DFT results

Task: estimate the r2SCAN meta-GGA result for rhombohedral ZrB2C in R-3m, No. 166 (on the lattice of UB2C).
Answer: theoretical band gap 0.00 eV

Task: estimate the DFT-LDA result for hexagonal VPtAl in P63/mmc, No. 194 (spins ferromagnetic).
Answer: theoretical band gap 0.00 eV

Q: What does HSE06 hybrid DFT give for MgGa2SnN4 in Pmm2?
A: The theoretical band gap is 1.76 eV.

Q: What does HSE06 hybrid DFT give for cubic Mg2C in Fm-3m, No. 225 (+1% uniaxial strain along [111])?
A: The theoretical band gap is 1.39 eV.

Task: estimate the r2SCAN0 result for orthorhombic Sc2LiAgTe4 in Ima2, No. 46.
Answer: theoretical band gap 1.90 eV

Q: What does HSE06 hybrid DFT give for cubic ZrRh3B in Pm-3m, No. 221?
A: The theoretical band gap is 0.00 eV.

Task: estimate the HSE06 hybrid DFT result for monoclinic MgIn2Se2Te2 in C2, No. 5 (-2.4% biaxial strain in the (001) plane).
Answer: theoretical band gap 1.80 eV

Task: estimate the r2SCAN+D3(BJ) result for monoclinic Si6H14O5 in C2, No. 5 (at 3 GPa).
Answer: theoretical band gap 3.74 eV

Q: What does BEEF-vdW give for β-MoSi2 in P6222 (+0.8% biaxial strain in the (10-10) plane) (remark: doubtful: the gap is so narrow that the bands may be crossed or inverted)?
A: The theoretical band gap is 0.08 eV.

Q: What does HSE06 hybrid DFT give for Pb5Se4Te in I4/mmm?
A: The theoretical band gap is 0.66 eV.

Task: estimate the HSE06 hybrid DFT result for Au2CuBi in P4/mmm.
Answer: theoretical band gap 0.00 eV

Q: What does DFT (PBEsol) give for trigonal Zr2Ni3Si4 in P-3m1, No. 164?
A: The theoretical band gap is 0.00 eV.

Q: What does HISS give for triclinic C2H6P10S2 in P-1, No. 2?
A: The theoretical band gap is 0.00 eV.

Q: What does DFT (PBEsol) give for monoclinic Pb3HfTi2O9 in Pm, No. 6?
A: The theoretical band gap is 1.98 eV.

Task: estimate the MGGAC result for triclinic C10H12N2O8Se2 in P-1, No. 2 (on the lattice of C10H12N2O8S2).
Answer: theoretical band gap 4.40 eV

Task: estimate the DFT (PBEsol) result for tetragonal Cd3SnS3Se in P4/mmm, No. 123 (on the lattice of Cd3ZnS3Se).
Answer: theoretical band gap 0.00 eV

Q: What does HSE06 hybrid DFT give for rhombohedral Al7NP6 in R3m, No. 160?
A: The theoretical band gap is 1.53 eV.

Q: What does r2SCAN meta-GGA give for tetragonal Ta5Mn4Ni in P4/mmm, No. 123 (+3% biaxial strain in the (001) plane, other dimensions held)?
A: The theoretical band gap is 0.00 eV.

Q: What does MGGAC give for hexagonal MnWP2 in P63/mmc, No. 194?
A: The theoretical band gap is 0.00 eV.

Task: estimate the HSE06 hybrid DFT result for orthorhombic WRu2Pt in Amm2, No. 38 (-1% biaxial strain in the (001) plane).
Answer: theoretical band gap 0.00 eV

Task: estimate the DFT-LDA result for tetragonal Hf3Te2 in I4/mmm, No. 139 (+2.4% biaxial strain in the (001) plane).
Answer: theoretical band gap 0.00 eV

Task: estimate the DFT-LDA result for Cd5S3Te2 in Imm2 (+0.75% biaxial strain in the (010) plane).
Answer: theoretical band gap 0.16 eV
As measured, CdS0.6Te0.4 (alloy) has an optical gap of 1.54 eV (film, direct allowed transition, Tauc plot).

Q: What does TASK give for monoclinic La3AsS3 in P21/m, No. 11 (-1.6% uniaxial strain along [001])?
A: The theoretical band gap is 1.13 eV.

Task: estimate the HSE06 hybrid DFT result for cubic Pd3Sn in Fm-3m, No. 225 (on the lattice of Ni3Sn).
Answer: theoretical band gap 0.00 eV

Q: What does rev-vdW-DF2 give for monoclinic PdTeBr in C2/m, No. 12 (remark: doubtful: the gap is so narrow that the bands may be crossed or inverted)?
A: The theoretical band gap is 0.11 eV.

Q: What does HISS+SOC give for LuNi4Ga2Al in R-3m (-0.5% biaxial strain in the (10-10) plane)?
A: The theoretical band gap is 0.00 eV.

Task: estimate the r2SCAN meta-GGA result for tetragonal LiLa2AuO2Se2 in P-4m2, No. 115.
Answer: theoretical band gap 1.60 eV

Task: estimate the r2SCAN meta-GGA result for monoclinic K2Te5 in C2/m, No. 12.
Answer: theoretical band gap 0.35 eV

Q: What does mTASK give for orthorhombic Ba2SnTeS6 in Pmn21, No. 31?
A: The theoretical band gap is 1.44 eV.

Task: estimate the LC-ωPBE result for Na2ScBiSe2S2 in P2/m (+1% biaxial strain in the (001) plane).
Answer: theoretical band gap 6.67 eV

Task: estimate the HSE06 hybrid DFT result for Tl2Cu2ZrSe4 in C2/m (+0.5% biaxial strain in the (001) plane).
Answer: theoretical band gap 0.97 eV

Q: What does HSE06 hybrid DFT give for tetragonal Sc5PSe4 in I4/m, No. 87 (at 4 GPa)?
A: The theoretical band gap is 0.00 eV.